HfTiCu2Si4 [P4mm] by r2SCAN meta-GGA → shear modulus 94.7 GPa, Young modulus 232 GPa, Poisson's ratio 0.23, mass density 6.75 g cm⁻³, bulk modulus 140 GPa, universal anisotropy 0.48
AgMnO2 [C2/m] by r²SCAN+U → mean Ag Bader volume 18.6 Å^3, mean Mn Bader volume 8.1 Å^3, mean O Bader volume 11.9 Å^3
B$_{2}$Ca$_{3}$PdPt$_{6}$ [R$\bar{3}$m, No. 166] by r2SCAN meta-GGA → Pd 4d electron count per atom (filled states) 9.5, centre of gravity of the occupied Pd 4d states with respect to the Fermi energy -2.61 eV, Pt 5d electron count per atom (filled states) 9.0, centre of gravity of the occupied Pt 5d states with respect to the Fermi energy -3.75 eV, B 2p electron count per atom (filled states) 2.6, centre of gravity of the occupied B 2p states with respect to the Fermi energy -5.38 eV
TaPd9Al2 [P4/mmm] by r2SCAN meta-GGA → ħω_p 3.12 eV, rms Fermi velocity ⟨v_F²⟩^(1/2) 3.82 ×10⁵ m/s, product of resistivity and mean free path 22.7 ×10⁻¹⁶ Ω m², smallest principal plasma frequency 2.59 eV, maximum plasma frequency 3.35 eV, best-axis ρλ 21.0 ×10⁻¹⁶ Ω m²
beta-BO$_{7}$PZn$_{3}$ by HSE06 hybrid DFT → calculated bandgap 5.18 eV
O$_{6}$PtScSr$_{2}$ [Fm$\bar{3}$m, No. 225] by r2SCAN meta-GGA → mean Sr Bader volume 16.4 Å^3, mean Pt Bader volume 11.1 Å^3, mean Sc Bader volume 7.8 Å^3, mean O Bader volume 12.7 Å^3
AgPd$_{5}$Zn$_{6}$ [Cmmm, No. 65] by r2SCAN meta-GGA → Pd 4d electron count per atom (filled states) 9.6, centre of gravity of the occupied Pd 4d states with respect to the Fermi energy -3.39 eV, Ag 4d electron count per atom (filled states) 9.8, centre of gravity of the occupied Ag 4d states with respect to the Fermi energy -5.63 eV, Zn 3d electron count per atom (filled states) 10, centre of gravity of the occupied Zn 3d states with respect to the Fermi energy -7.63 eV
CsNH2SO3 [Pnma] by HSE06 hybrid DFT → calculated bandgap 7.05 eV